First-principles data

At the DD-PBE0 on HSE06 geometries level, Ga on Al's site next to Zn on Al's site in wurtzite AlN (space group P63mc) (charge +1, spin 1, about Cs symmetry, nucleus: Al with 4 N at 1.87 to 1.91 Å, 1.91 Å from the atom with the most spin, mean of 2 alike) shows an e²qQ/h of ²⁷Al of 4.82 MHz and an atomic spin population (Voronoi partitioning) of -0.003 electrons.

At the r2SCAN on HSE06 geometries level, a Ta_i center in α-Al2O3 (charge -1, spin 1, about C1 symmetry, nucleus: Al with 3 O at 1.78 to 1.90 Å, 2.61 Å from the atom with the most spin) (remark: this charge is never the stable one; the ground state is unsure) shows an e²qQ/h of ²⁷Al of -12.2 MHz and an atomic spin population (Voronoi partitioning) of 0.097 electrons.